Computed values

With HISS, we obtain for HgAg2Li2Hf in Cm a calculated band-gap energy of 0.00 eV.
Calculations on RhSr2 in Fm-3m with rSCAN yield a calculated band-gap energy of 0.00 eV.
Calculations on CuAuCs2TeSe in Cm (1:1 superlattice) with SOGGA yield a calculated band-gap energy of 1.45 eV.
Calculations on ZnTi2N in Cmcm with r²SCAN yield a calculated band-gap energy of 0.00 eV.